crystal & system & theory & distance from the Zr solute to the nearest Cu atom [Å] & Bader charge on the Zr solute atom [e] & Voronoi polyhedral volume of the Zr solute atom [Å3] \\
\hline
Zr at the fcc Cu Σ9 (114)[1$\bar{1}$0] symmetric tilt GB & most stable site, solute coverage of 1 atom per 1.08 nm² & r2SCAN & 2.64 & 1.58 & 14.2 \\